{"compound": "BaCuCl4", "space_group": "Cmc21", "method": "r2SCAN+rVV10", "total magnetic moment per atom [μ_B/atom]": 0.0}